DFT results

formula & space group & theory & result \\
\hline
monoclinic K2 Li1 O4 P1 & C2/m & r2SCAN & P–O nearest-neighbor distance 1.54 angstrom; Li–O nearest-neighbor distance 1.93 angstrom; K–O nearest-neighbor distance 2.67 angstrom \\
orthorhombic manganese tetrathiomolybdate & Cmm2 & r2SCAN+rVV10 & Mn–S nearest-neighbor distance 2.31 angstrom; Mo–S nearest-neighbor distance 2.36 angstrom \\
rhombohedral Ni9 Sc2 Y1 & R$\bar{3}$m & r2SCAN & minimum Ni–Ni interatomic distance 2.39 angstrom; Sc–Ni nearest-neighbor distance 2.76 angstrom; Y–Ni nearest-neighbor distance 2.79 angstrom \\
tetragonal Fe1 Ga1 Ni1 O4 & P4$_1$22 & r2SCAN+U & Ga–O nearest-neighbor distance 1.86 angstrom; Fe–O nearest-neighbor distance 1.99 angstrom; Ni–O nearest-neighbor distance 2.05 angstrom \\